Simulation summary

Cu1 Ni4 Pt4 [I4/mmm, no. 139]
functional: EAM (force field)
θ$_{D}$ from elastic constants: 268.1 K

Al4 Mo11 Nb1 [Amm2, no. 38], neutral vacancy on the molybdenum sublattice (VMo) (site 5 of 6), 32-atom cell, μ$_{i}$ = μ$_{i}$(pure element)
functional: HSE06
remark: doubtful: it includes the strain energy of another functional's geometry
ΔE$_{f}$: 4.3 eV

C4 Ga3 O4 Sc1 Y4 [Pm, no. 6]
functional: r2SCAN
D$_{calc}$: 5.322 g cm⁻³
mean nearest-neighbour distance: 2.104 Å
length of lattice vector a: 6.026 Å
cell length b: 3.497 Å
lattice constant c: 10.90 Å
conventional unit cell angle β: 101.2 °

Ga1 Hf2 Zn3 [Pmm2, no. 25], gold at the zinc position (AuZn) (next to 2 Ga and 1 Zn), 1 of 18 replaced
functional: PBEsol
D(E) averaged from about 0.4 eV below to about 0.4 eV above E$_{F}$: 0.469 states/eV per atom

Fe2 Si1 [P$\bar{3}$m1, no. 164], palladium at the iron position (PdFe) (next to 2 Fe and 6 Si), 1 of 24 replaced
functional: PBEsol
D(E) averaged from about 0.4 eV below to about 0.4 eV above E$_{F}$: 0.650 states/eV per atom
spin polarisation of the electronic states near the Fermi level: 20.88 %
cell spin magnetic moment: 26.04 μ_B
max. atomic spin moment m$_{s}$: 2.617 μ_B

Nb1 Ta3 W4 [Pmmm, no. 47]
functional: HSE06
D(E) averaged from about 0.4 eV below to about 0.4 eV above E$_{F}$: 0.648 states/eV per atom
G$_{VRH}$: 47.58 GPa
Young's modulus (Voigt–Reuss–Hill average): 134.6 GPa
polycrystalline Poisson's ratio ν (Hill average): 0.414

N4 Nb2 Ti1 Zr1 [P3m1, no. 156], neutral titanium antisite on the zirconium site (TiZr), 32-atom cell, μ$_{i}$ = μ$_{i}$(pure element)
functional: TM
remark: doubtful: it includes the strain energy of another functional's geometry
ΔE$_{f}$: 0.0 eV

NiMn2O4 [Imma]
functional: HSE06
calculated maximum bandgap in the neighbourhood of the Fermi energy: 1.293 eV
calculated HOMO-LUMO energy gap ΔE$_{HL}$: 1.293 eV
max. atomic spin moment m$_{s}$: 4.437 μ_B

Co1 Fe1 Zn1, (110)-oriented slab, approximately 10 Å thick, with Ir on the outermost Co sites
functional: HSE06
net magnetic moment μ: 1.5 μ_B/atom

(11$\bar{2}$0)-oriented Cs1 La1 S1 Te1 surface [R3m, no. 160], 4.5 Å thick film
functional: PET-MAD-S 1.6 (machine-learned potential)
surface energy σ: 0.4 J m⁻²

VP2O7 [P1], neutral V-on-P antisite, 40-atom cell, from the pure elements
functional: r2SCAN+D3(BJ)-ATM
remark: doubtful: it includes the strain energy of another functional's geometry
ΔE$_{f}$: -0.4 eV

In3Ga3AlSb7 [Cm]
functional: HSEsol
calculated maximum bandgap in the neighbourhood of the Fermi energy: 0.390 eV
calculated HOMO-LUMO energy gap ΔE$_{HL}$: 0.390 eV

(101)-oriented Ge3 Ta4 V1 surface [I4/mcm, no. 140], 11.1 Å thick film
functional: r2SCAN
D(E) averaged from about 0.2 eV below to about 0.2 eV above E$_{F}$: 0.484 states/eV per atom

B1 O3 Sb1, phosphorus at the antimony position (PSb) in a sheet, 1 of 6 replaced
functional: r2SCAN
remark: doubtful
electron affinity: 2.3 eV

(110)-oriented Al4 Cu1 Ir5 surface [P4/mmm, no. 123], 6.3 Å thick film
functional: PBEsol
D(E) averaged from about 0.2 eV below to about 0.2 eV above E$_{F}$: 0.813 states/eV per atom

Ca1 N6 [Fddd, no. 70], selenium at the nitrogen position (SeN) (2-fold site), 1 of 36 replaced
functional: r2SCAN+rVV10
cell spin magnetic moment: 1 μ_B
max. atomic spin moment m$_{s}$: 0.313 μ_B

(010)-oriented Cs1 O3 V1 surface [Pbcm, no. 57], 18.2 Å thick film
functional: LDA
ionization potential (IP): 6.0 eV

2H-NbS$_{2}$ [P6$_{3}$/mmc, no. 194], germanium at the sulfur position (GeS), Ge doping level: 25%
functional: SCAN+rVV10
D(E) averaged from about 0.4 eV below to about 0.4 eV above E$_{F}$: 0.490 states/eV per atom

NaCl-type GaN, platinum at the gallium position (PtGa), 1 of 27 replaced
functional: r2SCAN
length of lattice vector a: 4.236 Å
mean dopant–neighbour distance over the 6 closest atoms: 2.109 Å
per-atom volume change ΔV/V$_{0}$: 1.341 %

(010)-oriented B1 Ga4 N1 P4 surface [Cm, no. 8], 5.4 Å thick film
functional: OFR2
remark: doubtful: it includes the strain energy of another functional's geometry
surface energy σ: 0.9 J m⁻²

Au2 Y3 Zn1 [P4/mmm, no. 123]
functional: PBEsol
bulk modulus: 84 GPa

Ba2 Ga1 Ir1 N1 [P4/mmm, no. 123], strontium at the barium position (SrBa), 1 of 12 replaced
functional: rMS-RPBEl
remark: doubtful: it includes the strain energy of another functional's geometry
substitutional energy: 0.0 eV

defect chalcopyrite CoGa$_{2}$S$_{4}$, indium at the cobalt position (InCo), In doping level: 12.5%
functional: r2SCAN
length of lattice vector a: 5.308 Å
lattice constant c: 10.39 Å
mean dopant–neighbour distance over the 4 closest atoms: 2.469 Å
per-atom volume change ΔV/V$_{0}$: 1.138 %

Ti3SnC [C2/m]
functional: r2SCAN
D(E) averaged from about 0.4 eV below to about 0.4 eV above E$_{F}$: 0.931 states/eV per atom